Formula; Case; Theory; Remark; Result
gas-phase SiH₂Cl₂ oxidative addition to the (acac)Rh fragment giving (acac)RhH(SiHCl₂); acac: acetylacetonate; ωB97X-D3(BJ); the bond is only partly broken in the product; "silicon–hydrogen distance across the broken bond in the product 1.83 Å; Mayer bond order of the broken Si-H bond in the product 0.39; length of the newly formed Rh–Si bond in the product 2.16 Å; Mayer bond order of the new Rh-Si bond in the product 1.02; length of the newly formed Rh–H bond in the product 1.60 Å; Mayer bond order of the new Rh-H bond in the product 0.58"
the first transition state in the aqueous cleavage of the Si-H bond of Si(GeH3)3-H (a cluster model of SiGe) by water; "3 further explicit waters, in pure water, associative path; at this point: Si-O forms and 2 H transfers"; B3LYP-D4/C-PCM; -; "silicon–hydrogen separation along the bond to the leaving group 1.492 Å; magnitude of the imaginary frequency ν‡ 441 cm-1; interatomic distance r(Si-O) for the developing bond 1.868 Å; angle θ between the incipient bond and the bond to the leaving group (LG) 91 deg"
second transition state in the aqueous cleavage of the Si-H bond of Si(GeH3)(SiH3)(OH)-H (a cluster model of SiGe) by OH⁻; "3 further explicit waters, etchant at 1 mol/L, associative path; at this point: Si-H breaks and 2 H transfers"; B3LYP-D4/C-PCM; -; "silicon–hydrogen separation along the bond to the leaving group 2.749 Å; magnitude of the imaginary frequency ν‡ 929 cm-1"
second transition state in the aqueous cleavage of the Si-H bond of SiH(SiH3)2-H (a cluster model of silicon) by HF2⁻; "no further explicit waters, etchant at 1 mol/L, associative path; at this point: Si-H breaks and H transfer"; B3LYP-D4/C-PCM; -; "silicon–hydrogen separation along the bond to the leaving group 2.030 Å; magnitude of the imaginary frequency ν‡ 347 cm-1"
second intermediate in the aqueous oxidation of the Si-H bond of Si(SiH3)(NH2)(OH)-H (a cluster model of silicon with nitrogen) by H2O2; "3 further explicit waters, etchant at 1 mol/L, multistep oxidation; at this point: adduct"; B3LYP-D4/C-PCM; -; silicon–hydrogen separation along the bond to the leaving group 1.485 Å
gaseous SiH2Et; name: ethyldihydridosilicon; ωB97X-D3(BJ); -; "Si(center)–H(ligand) distance 1.491 Å; Si(center)–C(ligand) distance 1.882 Å; θ(C–Si–H) 111 deg; angle between two Si–H bonds 109 deg"
second intermediate in the aqueous oxidation of the Si-H bond of Si(SiH3)(OH)2-H (a cluster model of silicon) by peracetic acid; "3 further explicit waters, etchant at 1 mol/L, multistep oxidation; at this point: adduct"; B3LYP-D4/C-PCM; -; silicon–hydrogen separation along the bond to the leaving group 1.479 Å
intermediate in the aqueous cleavage of the Si-H bond of Si(OSiH3)3-H (a cluster model of silicon's native oxide) by HF with HCl; "3 further explicit waters, etchant at 1 mol/L, its parts already together, associative path; at this point: adduct"; B3LYP-D4/C-PCM; -; "silicon–hydrogen separation along the bond to the leaving group 1.461 Å; Si–F distance to the incoming group 1.691 Å; angle between the newly formed bond and the leaving-group bond 95 deg"
gas-phase oxidative addition Rh(hfac)(CO)2 + SiH4 → RhH(SiH3)(hfac)(CO)2; hfac: hexafluoroacetylacetonate; ωB97X-D3(BJ); -; "silicon–hydrogen distance across the broken bond in the product 2.62 Å; Mayer bond order of the broken Si-H bond in the product 0.04; length of the newly formed Rh–Si bond in the product 2.33 Å; Mayer bond order of the new Rh-Si bond in the product 0.92; length of the newly formed Rh–H bond in the product 1.54 Å; Mayer bond order of the new Rh-H bond in the product 0.89"
gaseous SiH; name: silylidyne radical; ωB97X-D3(BJ); -; distance between the silicon and hydrogen atoms 1.526 Å
the gas-phase ligand exchange SiCl4 + BH3 → SiHCl3 + BH2Cl; -; ωB97X-D3(BJ); -; "d(Si–H) of the new bond in the first product 1.47 Å; Mayer bond order of the new Si-H bond in the first product 0.94; Hirshfeld partial charge on the Si atom of the first product 0.35 e"
gaseous SiH(NH2)3; name: triaminosilane; ωB97X-D3(BJ); -; "Si(center)–H(ligand) distance 1.488 Å; Si(center)–N(ligand) distance 1.719 Å; min ∠H-Si-N 104 deg; largest H–Si–N bond angle 120 deg; narrowest N–Si–N angle 104 deg; max. bond angle N-Si-N 122 deg"
the second intermediate in the aqueous cleavage of the Si-H bond of Si(SiH3)3-H (a cluster model of silicon) by OH⁻ with N(CH3)4⁺; "3 further explicit waters, etchant at 1 mol/L, its parts already together, associative path; at this point: with the bond broken and a new group on the center"; B3LYP-D4/C-PCM; -; "silicon–hydrogen separation along the bond to the leaving group 3.861 Å; Si–O distance to the incoming group 1.662 Å; angle between the newly formed bond and the leaving-group bond 77 deg"
vapor-phase ligand metathesis of SiH₂Cl₂ with Zn(C₂H₅)₂ giving SiHCl₂CH₂CH₃ and ZnH(C₂H₅); -; ωB97X-D3(BJ); -; "reacting Si-H bond length in reactant 1 1.47 Å; Mayer bond order of the first reactant's reacting silicon–hydrogen bond 0.94; Hirshfeld partial charge on the Si atom of the first reactant 0.35 e; R_Zn–C (reacting bond in reactant 2) 1.96 Å; Mayer bond order in reactant 2 of the Zn–C bond involved in the reaction 0.97; Hirshfeld charge at the Zn center of the second reactant 0.48 e"
transition state in the aqueous oxidation of the Si-H bond of Si-H on the dimer of a nine-atom cage cut from Si(100) and capped with H (a cluster model of silicon) by peracetic acid; "3 further explicit waters, etchant at 1 mol/L, one-step oxidation; at this point: Si-O forms, H-O forms, Si-H breaks, O-O breaks and 2 H transfers"; B3LYP-D4/C-PCM; -; "silicon–hydrogen separation along the bond to the leaving group 1.595 Å; magnitude of the imaginary frequency ν‡ 796 cm-1; interatomic distance r(Si-O) for the developing bond 2.911 Å; angle θ between the incipient bond and the bond to the leaving group (LG) 9 deg"
Rh(acac)(cod) + SiH₂Cl₂ → RhH(SiHCl₂)(acac)(cod) (oxidative addition, gas phase); acac: acetylacetonate, cod: 1,5-cyclooctadiene; ωB97X-D3(BJ); -; "silicon–hydrogen distance across the broken bond in the product 2.40 Å; Mayer bond order of the broken Si-H bond in the product 0.10; length of the newly formed Rh–Si bond in the product 2.25 Å; Mayer bond order of the new Rh-Si bond in the product 0.96; length of the newly formed Rh–H bond in the product 1.54 Å; Mayer bond order of the new Rh-H bond in the product 0.80"
the second transition state in the aqueous oxidation of the Si-H bond of Si(GeH3)(OH)2-H (a cluster model of SiGe) by HO2⁻; "3 further explicit waters, etchant at 1 mol/L, multistep oxidation; at this point: H-O forms, Si-H breaks and O-O breaks"; B3LYP-D4/C-PCM; -; "silicon–hydrogen separation along the bond to the leaving group 1.562 Å; magnitude of the imaginary frequency ν‡ 559 cm-1"
gas-phase adduct of SiH₂Cl₂ with (CH₃)₂NNH₂ preceding protonolysis to SiHCl₂NHN(CH₃)₂ and H₂; spin multiplicity 1; ωB97X-D3(BJ); -; "d(Si–H) for the bond broken by the reaction 1.48 Å; Mayer bond order of the Si–H bond broken in the reaction 0.90; d(H–N) for the bond broken by the reaction 1.02 Å; Mayer bond order of the H–N bond broken in the reaction 0.98; d(Si–N) for the bond formed by the reaction 2.30 Å; MBO of the Si–N bond that forms in the reaction 0.35"
second transition state in the aqueous oxidation of the Si-H bond of Si(GeH3)2(OH)-H (a cluster model of SiGe) by HO2⁻; "3 further explicit waters, etchant at 1 mol/L, multistep oxidation; at this point: H-O forms, Si-H breaks, O-O breaks and H transfer"; B3LYP-D4/C-PCM; -; "silicon–hydrogen separation along the bond to the leaving group 1.637 Å; magnitude of the imaginary frequency ν‡ 696 cm-1"
the gas-phase addition MoO2I2 + SiH4 → MoH(O)(SiH3O)I2; -; ωB97X-D3(BJ); -; "silicon–hydrogen distance across the broken bond in the product 4.07 Å; Mayer bond order of the broken Si-H bond in the product 0.00; length of the newly formed Mo–H bond in the product 1.66 Å; Mayer bond order of the new Mo-H bond in the product 0.88; length of the newly formed Si–O bond in the product 1.67 Å; Mayer bond order of the new Si-O bond in the product 0.95"
intermediate in the aqueous cleavage of the Si-H bond of Si-H at a corner of a ten-atom cage cut from silicon and capped with H, as on a (111) face (a cluster model of silicon) by water; "3 further explicit waters, in pure water, associative path; at this point: adduct"; B3LYP-D4/C-PCM; -; "silicon–hydrogen separation along the bond to the leaving group 1.497 Å; Si–O distance to the incoming group 1.871 Å; angle between the newly formed bond and the leaving-group bond 92 deg"
the gas-phase protolysis SiH2I2 + HCl → SiHClI2 + H2; -; ωB97X-D3(BJ); -; "reacting Si-H bond length in reactant 1 1.48 Å; Mayer bond order of the first reactant's reacting silicon–hydrogen bond 0.94; Hirshfeld partial charge on the Si atom of the first reactant 0.24 e; R_H–Cl (reacting bond in reactant 2) 1.28 Å; Mayer bond order in reactant 2 of the H–Cl bond involved in the reaction 0.99"
intermediate in the aqueous cleavage of the Si-H bond of Si(GeH3)2(SiH3)-H (a cluster model of SiGe) by F⁻; "3 further explicit waters, etchant at 1 mol/L, associative path; at this point: adduct"; B3LYP-D4/C-PCM; -; "silicon–hydrogen separation along the bond to the leaving group 1.488 Å; Si–F distance to the incoming group 1.918 Å; angle between the newly formed bond and the leaving-group bond 86 deg"
second transition state in the aqueous oxidation of the Si-H bond of Si(AsH2)(SiH3)(OH)-H (a cluster model of silicon with arsenic) by H2O2; "3 further explicit waters, etchant at 1 mol/L, multistep oxidation; at this point: H-O forms, Si-H breaks, O-O breaks and H transfer"; B3LYP-D4/C-PCM; -; "silicon–hydrogen separation along the bond to the leaving group 1.601 Å; magnitude of the imaginary frequency ν‡ 574 cm-1"
gaseous SiHClI2; name: chlorodiiodosilane; ωB97X-D3(BJ); -; "distance between the silicon and hydrogen atoms 1.469 Å; distance between the silicon and chlorine atoms 2.035 Å; Si(center)–I(ligand) distance 2.398 Å; θ(Cl–Si–H) 109 deg; min ∠Cl-Si-I 109 deg; largest Cl–Si–I bond angle 110 deg"
the gas-phase oxidative addition Rh(C2H4)(acac) + SiH4 → RhH(C2H4)(SiH3)(acac); acac: acetylacetonate; ωB97X-D3(BJ); the bond is only partly broken in the product; "silicon–hydrogen distance across the broken bond in the product 1.82 Å; Mayer bond order of the broken Si-H bond in the product 0.37; length of the newly formed Rh–Si bond in the product 2.29 Å; Mayer bond order of the new Rh-Si bond in the product 0.84; length of the newly formed Rh–H bond in the product 1.57 Å; Mayer bond order of the new Rh-H bond in the product 0.61"
the intermediate in the aqueous cleavage of the Si-H bond of Si(OH)2F-H by water; "3 further explicit waters, in pure water, associative path; at this point: adduct"; B3LYP-D4/C-PCM; -; silicon–hydrogen separation along the bond to the leaving group 1.484 Å
transition state in the aqueous cleavage of the Si-H bond of SiH(SiH3)2-H (a cluster model of silicon) by water; "2 further explicit waters, in pure water, direct path with no adduct; at this point: Si-O forms, Si-H breaks and 3 H transfers"; B3LYP-D4/C-PCM; -; "silicon–hydrogen separation along the bond to the leaving group 1.699 Å; magnitude of the imaginary frequency ν‡ 329 cm-1; interatomic distance r(Si-O) for the developing bond 1.735 Å; angle θ between the incipient bond and the bond to the leaving group (LG) 83 deg"
first transition state in the aqueous cleavage of the Si-H bond of Si(OH)2F-H by water; "3 further explicit waters, in pure water, associative path; at this point: Si-O forms and 2 H transfers"; B3LYP-D4/C-PCM; -; "silicon–hydrogen separation along the bond to the leaving group 1.483 Å; magnitude of the imaginary frequency ν‡ 669 cm-1; interatomic distance r(Si-O) for the developing bond 1.817 Å; angle θ between the incipient bond and the bond to the leaving group (LG) 91 deg"
the first transition state in the aqueous cleavage of the Si-H bond of Si(SiH3)3-H (a cluster model of silicon) by water (helped by F⁻); "3 further explicit waters, etchant at 1 mol/L, associative path; at this point: Si-O forms and 2 H transfers"; B3LYP-D4/C-PCM; -; "silicon–hydrogen separation along the bond to the leaving group 1.489 Å; magnitude of the imaginary frequency ν‡ 885 cm-1; interatomic distance r(Si-O) for the developing bond 2.094 Å; angle θ between the incipient bond and the bond to the leaving group (LG) 85 deg"
transition state for gas-phase ligand exchange between SiH₂I₂ and Al(CH₃)₃ to give SiHI₂CH₃ and AlH(CH₃)₂; reaction path with spin multiplicity 1; ωB97X-D3(BJ); -; "Si-H distance (breaking bond) 1.57 Å; Mayer bond order of the scissile silicon–hydrogen bond 0.55; Al-C distance (breaking bond) 2.08 Å; Mayer bond order of the scissile aluminum–carbon bond 0.61; Si···C separation in the nascent bond 2.22 Å; Mayer bond order of the developing silicon–carbon bond 0.59"
transition state in the aqueous oxidation of the Si-H bond of SiH(SiH3)2-H (a cluster model of silicon) by H2O2 with HF; "3 further explicit waters, etchant at 1 mol/L, its parts already together, one-step oxidation; at this point: Si-O forms, H-O forms, Si-H breaks, O-O breaks and 2 H transfers"; B3LYP-D4/C-PCM; -; "silicon–hydrogen separation along the bond to the leaving group 1.602 Å; magnitude of the imaginary frequency ν‡ 841 cm-1; interatomic distance r(Si-O) for the developing bond 2.887 Å; angle θ between the incipient bond and the bond to the leaving group (LG) 10 deg"